Simulation summary

Formula & Space group & System & Method & Remark & Result \\
\hline
non-crystalline Ga-Zn oxide of metal composition Ga:Zn = 1:1 & - & O atom (bonded to 1 Ga and 2 Zn; 3.61 Å from the defect) at interstitial H (charge -1; as a hydroxyl; nearest metals Zn at 2.4 Å, Zn at 2.5 Å, Ga at 2.6 Å, Ga at 2.7 Å and Zn at 2.7 Å) & r2SCAN & not checked against measurements; a learned potential made the glass; metals trap two of the electrons; includes a lasting rearrangement of the glass; without the cell's charged background, about 0.2 eV higher per unit of positive charge; with the core hole its sign may differ & initial-state O 1s core-level binding energy shift relative to the O average in the defect-free film -0.63 eV; initial-state O 1s core-level shift (CLS) from the same atom's binding energy in the pristine structure -0.16 eV \\
MgZnO$_2$ (space group 26, Pmc2₁) with an Ge concentration of 6.6×10²⁰ cm⁻³ on Zn sites (3.12% of them) & - & ordered alloy, periodic array of neutral dopants, at the undoped r2SCAN lattice, site symmetry m, no spin-orbit coupling & r2SCAN & not checked against measurements; another form is close in energy, and other methods may prefer it & theoretical second in-gap impurity band from the bottom, centroid E − E$_{VBM}$ 1.58 eV; theoretical lower band edge of the next-to-lowest impurity band in the gap, above E$_V$ 1.49 eV; theoretical top of the second-lowest impurity band in the gap above the valence band edge 1.60 eV; electron occupancy of the next-to-lowest impurity band in the gap 100 %; Ge character of the second-lowest impurity band in the band gap 24 %; weight on atoms neighboring Ge of the second-lowest impurity band in the band gap 52 % \\
4H-SiC & P6$_3$mc, No. 186 & Re dopant on a Si site, 4H polytype, charge 0, spin 1/2, on the hexagonal site of Si, about Cs symmetry, nucleus: Si with 4 C at 1.86 to 1.89 Å, 3.11 Å from the atom with the most spin & HSE06 & a mean over unlike nuclei or directions; the isotropic part lacks core polarization & ²⁹Si isotropic hyperfine coupling constant -21.6 MHz; b(²⁹Si) (A∥ = a + 2b) -3.12 MHz \\
hydroxylated bixbyite In2O3(111), with 3.4 bridging OH per nm² & - & N atom (in C8H25HfN4; bonded to H, 2 C and Hf; donating an H bond to O) of reacted Hf(NMe2)4 (turned into C8H25HfN4 (with H from the slab, on In and O)), coverage 0.56 per nm² & r2SCAN ΔSCF on r2SCAN+rVV10 geometries & not checked against measurements; other products may be lower & N 1s binding energy shift relative to N bonded to 2 C and one Hf in gas-phase TDMAH 0.53 eV; initial-state component of the N 1s XPS chemical shift with respect to N bonded to 2 C and Hf in gaseous tetrakis(dimethylamido)hafnium 1.06 eV; screening contribution ΔE$_{scr}$ to the N 1s XPS shift from N with 2 C and one Hf as nearest neighbours in Hf(NMe2)4 vapour -0.53 eV \\
reactant complex of the gas-phase reaction Mo(N(CH3)2)4 + cyclo[NHSiH2NHSiH2] → Mo(cyclo[NSiH2NHSiH2])(N(CH3)2)3 + HN(CH3)2 & - & singlet; second reactant: a molecular model of a silazane ring of two Si; surface modeled: silicon nitride & PW6B95-D3(BJ)//ωB97X-D3(BJ) (ωB97X-V for some structures) & not checked against measurements; a structure keeps a stray imaginary mode & 298 K enthalpy referenced to the isolated reactants -43.1 kJ/mol \\
ordered Ga$_{0.875}$Al$_{0.125}$As & F$\bar{4}$3m, No. 216 & C dopant on an Al site, an ordered alloy & DD-RSH-CAM & this method missed its lab check on levels & PL FWHM (300 K, hole capture, initial charge 0) 0.19 eV \\
the reaction CoCp(CO)2* → Co(CO)2* + (Cp)* on Si-terminated CoSi2(111) precovered with 2.7 N(CH3)2 per nm² & - & 1.49 nm² cell & optB88-vdW//rev-vdW-DF2 & the same calculation in rev-vdW-DF2 missed its lab check on clean surfaces' barriers; a lower path may have been missed; the saddle is mainly another motion than the bond's breaking; DFT didn't follow the whole path & intrinsic activation energy of the surface step, from the adsorbed reactant 1.00 eV; transition-state energy relative to the gas-phase reactant -0.33 eV \\
bare Cu(111) surface & - & C atom (in CO; bonded to O, and to 3 Cu of the surface) of the adsorbed product of the step W(CO)6 → W(CO)5* + CO*, coverage 1.14 per nm² & RPBE ΔSCF on r2SCAN+rVV10 geometries & its lab check passed, but had no case like this; the product may have lower forms & BE(C 1s) relative to the Fermi edge with single-line experimental calibration 285.51 eV \\
hydroxylated wurtzite ZnO(0001), with 5.6 bridging OH per nm² & - & ordered monolayer of the aminosilane C10H17NSi (O-H* + R-SiMe2(NMe2) → O-SiMe2R* + HNMe2, R = phenyl) & BEEF-vdW on rev-vdW-DF2 geometries & not checked against measurements; the polar slab has an unscreened field; a small difference, which magnifies errors; at one density or more, includes a rearrangement of the surface & reaction energy per additional molecule as coverage goes from 2.22 to 2.77 nm⁻² (negative if favourable) -0.3 eV \\
monoclinic HfO2 & P21/c & N on O's site next to Sn on Hf's site, in its lowest form at each charge & DD-r2SCAN & not checked against measurements & Ω$_{rel}$ for q = +1 with E$_F$ at the valence-band maximum 2.2 Å^3; charge-state +1 relaxation volume, Fermi level pinned to the conduction band edge 3.4 Å^3; linear strain dependence of the formation energy under in-plane biaxial tension on (001), defect charge +1, Fermi level pinned at the valence band edge 18 meV/%; dE^f/dε under [100] uniaxial tension, charge state +1, E$_F$ = E$_V$ 7 meV/% \\
non-crystalline In-Zn oxide of metal composition In:Zn = 1:3 & - & O atom (bonded to 1 In and 2 Zn at 1.88 to 2.10 Å), defect-free, quenched sample 6 & LAK on r2SCAN geometries & such values missed their lab check; a learned potential made the glass & ¹⁷O quadrupole coupling C_Q (eQV_zz/h) 2.74 MHz \\
bilayer of GaSe-type Ga2SSe (Se-Ga-Ga-S from the bottom) on GaS sliding from AbbA BccB to AbbA CaaC stacking & - & sites lettered from the bottom, anions in capitals, strained to a common lattice & r2SCAN+rVV10 & not checked against measurements & lattice parameter 3.618 Å; equi-biaxial in-plane strain ε$_∥$ in GaS 1.18 %; biaxial strain of the GaSe-type Ga2SSe (Se-Ga-Ga-S from the bottom) layer -1.25 %; magnitude of the electrostatic potential step across a lone GaSe-type Ga2SSe layer on this lattice 0.214 V; change in the vacuum-to-vacuum electric potential difference, top minus bottom 26.0 mV; magnitude of ΔP_2D/2 on switching (out-of-plane dipole per unit area) 0.115 pC/m \\